Simulation summary

rev-vdW-DF2 predicts that the (10-10) surface of CuZn in R-3m (6.0 Å film) has an electron work function of 4.7 eV.

DFT (PBE) gives Mo incorporated on the Ti sublattice in C54-titanium disilicide (1/12 substitution) a density of states N(E) averaged over approximately E<sub>F</sub> ± 0.4 eV of 0.335 states/eV per atom.

HSE06@PBE gives the AlLaH<sub>6</sub> (11-20) surface in R-3m (6.4 Å thick) a calculated E<sub>gap</sub> of 3.5 eV.

vdW-DF2 predicts that an atomically thin sheet of Janus SnSSe (thickness 1 layer) (remark: doubtful) has an ionization energy of 6.4 eV.